When ordered CdTe0.5Se0.5 (space group P63mc) is calculated with GGA-PBE, the computed band gap is 0.19 eV.
We ran r²SCAN+rVV10 on an atomically thin sheet of ordered In0.5Ga0.5Se (2L, θ = 180°, Se-over-hollow registry) and found that its computed band gap is 1.39 eV.
When Cs2CdPbBr6 (space group P4/mmm) (1 + 1 superlattice) is calculated with MS2, the computed band gap is 0.93 eV.
We ran HSE on an atomically thin sheet of MoSe2 (2L, θ = 180°, Se-over-hollow registry) and found that its computed band gap is 1.74 eV.
When La2Pt2SiGe (space group Pmm2) (m/n superlattice, m = 2, n = 2) is calculated with r²SCAN, the computed band gap is 0.00 eV.
When K2PtS2 (space group Immm) is calculated with GW (G₀W₀@PBEsol), the computed band gap is 2.65 eV.
We ran HSE on HfGeZr2O8 (space group P1) (m/n superlattice, m = 1, n = 1) and found that its computed band gap is 5.63 eV.
We ran HSE06@PBE on an atomically thin sheet of WSSe (parallel-stacked bilayer, Se on top of S) and found that its computed band gap is 1.66 eV.
When FePdNi2 (space group P4/mmm) is calculated with GGA-PBEsol, the computed band gap is 0.00 eV.
We ran DFT-LDA on MnNi6Co (space group Amm2) and found that its computed band gap is 0.00 eV.
When LaYLuAlO6 (space group R3) (1 + 1 superlattice) is calculated with HSE06@PBE, the computed band gap is 5.93 eV.
When Mg2PI (space group R3m) is calculated with PBE0@PBE, the computed band gap is 2.52 eV.
We ran GW (G₀W₀@PBE) on CuPt-ordered GaAlAs2 (space group R3m) and found that its computed band gap is 1.41 eV.
When PtPdSiGe (space group Pmc21) (m/n superlattice, m = 1, n = 1) is calculated with SCAN, the computed band gap is 0.00 eV.
When an atomically thin sheet of WSe2 (2L, θ = 180°, Se-over-hollow registry) is calculated with r²SCAN+rVV10, the computed band gap is 1.49 eV.
We ran DFT-LDA on an atomically thin sheet of PbSe (2L, θ = 180°, Pb-over-hollow registry) and found that its computed band gap is 0.44 eV.
When Cu2ScGaO4 (space group P-6m2) (m/n superlattice, m = 2, n = 2) is calculated with GGA-PBE, the computed band gap is 0.96 eV.
We ran GGA-PBE on a sheet of TaSe2 (two layers, turned 180°, Se over Se) and found that its computed band gap is 0.00 eV.
When Mg3S2Se (space group R3) is calculated with GGA-PBEsol, the computed band gap is 2.98 eV.
We ran HSE on a sheet of Al2SeS (two layers, parallel, Se over Al) and found that its computed band gap is 2.51 eV.
When an atomically thin sheet of PtTe (bilayer, parallel stacking, Te over Te) is calculated with WC, the computed band gap is 0.00 eV.
We ran GGA-PBE on MgCu2Sn (space group P63/mmc) and found that its computed band gap is 0.00 eV.
We ran DFT-LDA on ZnSnO2 (space group P4/nmm) (m/n superlattice, m = 2, n = 2) and found that its computed band gap is 1.01 eV.
When BaNiPdAs2 (space group P21/m) (m/n superlattice, m = 1, n = 1) is calculated with GGA-PBEsol, the computed band gap is 0.00 eV.
We ran r²SCAN on TiRuNiAl (space group P4mm) and found that its computed band gap is 0.00 eV.
We ran rev-vdW-DF2 on an atomically thin sheet of PbSb2Te4 (parallel-stacked bilayer, Te on top of Sb) and found that its computed band gap is 0.49 eV.
When WMoS2Te2 (space group P3m1) is calculated with GW (G₀W₀@LDA), the computed band gap is 0.79 eV.
We ran HSE06@PBE on an atomically thin sheet of BeSiCS and found that its computed band gap is 1.27 eV.
When an atomically thin sheet of GeSb2Se4 is calculated with DFT-LDA (remark: doubtful: the gap is so narrow that the bands may be crossed or inverted), the computed band gap is 0.02 eV.
When CdMg3Se2S2 (space group Pm) (m/n superlattice, m = 2, n = 2) is calculated with r²SCAN, the computed band gap is 2.60 eV.
When CoNiAsP (space group P3m1) (m/n superlattice, m = 3, n = 3) is calculated with GGA-PBEsol, the computed band gap is 0.00 eV.
When an atomically thin sheet of InBiPBr (double layer, interlayer rotation 180°, Bi at the P top site) is calculated with DFT-LDA, the computed band gap is 0.00 eV.